With DFT-r2SCAN, we obtain for substitutional N at the O site in amorphous In2O3 (E_F = CBM, chemical-potential references ½N2, ½O2) (remark: a learned potential made the glass; not checked against measurements, and a related check on crystals missed) a formation energy spread (1σ) over sites at charge +1 of 0.47 eV and a formation energy spread (1σ) over sites at charge -1 of 0.24 eV.
With optB86b-vdW on r2SCAN geometries, we obtain for diffusion of interstitial Ti in cobalt disilicide (space group No. 225) (remark: not checked against measurements) an E_m (3D) of 3.06 eV and a dissolution energy of Ti at the rate-limiting saddle point (reference: bulk titanium) of 1.97 eV.
With DFT (LDA), we obtain for wurtzite Al0.75Sc0.25N with Y on 8.33% of the cation sites ((0001) film at +3% biaxial strain, one quasi-random Al32Sc12Y4N48 cell, single domain) (remark: the same calculation in r2SCAN+rVV10 missed its lab check) an effective piezoelectric coefficient d33,f of a clamped film along the film normal of 26.17 pm/V.
With r2SCAN+rVV10 on r2SCAN geometries, we obtain for ruthenium interstitial in amorphous AlN (net charge +4, Fermi energy at midgap, cell average over ground-state sites) (remark: not checked against measurements; a learned potential made the glass) an E_sol vs. bulk Ru of 7.18 eV and an insertion energy relative to an isolated Ru atom of 0.51 eV.
With r2SCAN+rVV10//rev-vdW-DF2, we obtain for *Al(C2H5)Br2 → *AlBr2 + *C2H5 on the Al-terminated (110) facet of Al3Ti (remark: the same calculation in rev-vdW-DF2 missed its lab check) a barrier height from the adsorbed reactant to the transition state of 0.33 eV and a transition-state energy relative to the gas-phase reactant of -1.68 eV.
Calculations on tetrakis(tert-butoxo)hafnium adsorbed on a full inhibitor layer of butanethiol (bound by BuSH → C4H9S* + ½ H2; 6.1 per nm²) on bare Cu(111) (1.48 nm² cell) with transition-state theory on optB88-vdW//r2SCAN+rVV10 (remark: not checked against measurements; with estimated vibrations) yield a decadic logarithm of the molecular desorption rate constant in s⁻¹ at 150 °C of 11.4.
Calculations on an O atom (bonded to 3 In and 1 Zn at 1.97 to 2.28 Å) in amorphous In-Ga-Zn-O (In:Ga:Zn = 4:1:1) (non-defective cell, melt-quench realization 4) with LAK on r2SCAN geometries (remark: such values missed their lab check; a learned potential made the glass) yield a ¹⁷O NMR quadrupolar coupling parameter C_Q of 1.31 MHz.
Calculations on a Ga atom (bonded to 4 O at 1.79 to 1.87 Å) in amorphous InGaZnO4 of low density (5.53 g/cm³) (defect-free, quenched sample 3) with LAK on r2SCAN geometries (remark: such values missed their lab check; a learned potential made the glass) yield a ⁷¹Ga NMR quadrupolar coupling parameter C_Q of -16.9 MHz.
With PBEsol on r2SCAN geometries, we obtain for a La-on-Al substitution in scandium trialuminide (space group No. 221) (remark: not checked against measurements) a dissolution energy of La with elemental bulk La and Al as reference states of 2.86 eV.
Calculations on Ge–H bond cleavage by F⁻ in the germanium cluster model GeH(GeH3)2–H in aqueous solution (6 additional explicit water molecules, 1 M etchant, direct pathway without adduct formation) with ωB97M-V/SMD//B3LYP-D4 (remark: this method missed its lab check; the change with temperature is unreliable; ωB97M-V's barriers for Ge and SiGe are far above those from measured etch rates) yield an activation free energy at 80 °C (largest rise from the reactants or any earlier minimum) of 169.7 kJ/mol and a lg(k/s⁻¹) per bond from Eyring theory at 80 °C and c(etchant) = 1 mol/L of -12.2.
Calculations on the etch step (*O)2Si(OH)2 + HF(g) → (*O)2SiF(OH) + H2O(g) (HF replacing OH, with a neighbouring group of the surface as the proton's relay) on hydroxylated (0001) surface of α-quartz SiO2 with 9.7 geminal silanol groups nm⁻² (surface unit cell of 1.44 nm²) with ωB97M-V//r2SCAN+rVV10 (remark: not checked against measurements) yield an E_ads before reaction (negative = bound) of -0.46 eV, a reaction energy at infinite separation of both reactants and products of -0.09 eV, an energy change from the separated reactants to the products as adsorbed, desorption not included of -0.46 eV and an energy to desorb the gaseous product of 0.37 eV.
Calculations on the reaction PH* → H* + P* on Mo/N-terminated β-Mo2N(001) with harmonic transition-state theory on RPBE//rev-vdW-DF2 (remark: the saddle is mainly another motion than the bond's breaking) yield a log10 of the reverse reaction rate per site in s⁻¹ at unit coverages and 300 °C of 5.9.
Calculations on a Ca-on-Si substitution in zinc-blende GeSi (space group No. 216) (ordered structure, charge state -2, off-center Ca, free-carrier scattering neglected) with PBEsol (partly with r2SCAN force constants) + T-matrix and Boltzmann transport (remark: the same calculation in r2SCAN missed its lab check on dopants that give free carriers; rough, as it's largely extrapolated to long waves; from a small supercell, whose images affect the defect strongly; the real, disordered material conducts heat much less well; rough, as an atom is too loosely held to be harmonic) yield a phononic thermal conductivity at room temperature with 1 × 10²¹ defects per cubic centimetre of 10.1 W m⁻¹ K⁻¹.
With DFT-HSE06, we obtain for a Ta-on-Al substitution in α-aluminum fluoride (space group No. 167) a 0–0 transition energy for electron capture starting from charge state +2 of 5.79 eV, a d_FC (electron capture, initial charge state +2) of 1.57 eV, an average phonon energy for electron capture in charge state +2 of 87 meV, a lower bound on the HR factor for electron capture at charge +2 of 18.1, a classical energy barrier to non-radiative electron capture by the defect in charge state +2 of 2.84 eV and an E_em (radiative e⁻ capture, initial charge +2) of 4.22 eV.
Calculations on reacted N2O (split into N2 (on Ni) and O (on Al and Ni)) on pristine NiAl(110) (adsorbate coverage of 1.08 per nm²) with r2SCAN on r2SCAN+rVV10 geometries (remark: other products may be lower) yield a Φ_(surface+adsorbate) of 4.85 eV.
Calculations on the reaction Ru(EtCp)2 → C14H17Ru* + H* (by C-H scission, on the surface's metal atoms; Ru(EtCp)2 = bis(ethylcyclopentadienyl)ruthenium) at a full inhibitor layer of pivalic acid (bound by tBuCOOH → C5H9O2* + ½ H2; 3.9 per nm²) on pristine TiN(100) (1.78 nm² supercell, gas pressure 10 Pa) with transition-state theory on rev-vdW-DF2//r2SCAN+rVV10 (remark: not checked against measurements; from a constrained structure, not a true saddle; its electronic state is in doubt; the final products' energy is unknown; the reference layer relaxed to a lower form; with estimated vibrations) yield a log10 of the net rate per site in s⁻¹ at 150 °C, ignoring competing reactions of -32.3, a log10 of the net rate per site in s⁻¹ at 250 °C, ignoring competing reactions of -26.3 and a log10 of the net rate per site in s⁻¹ at 350 °C, ignoring competing reactions of -22.2.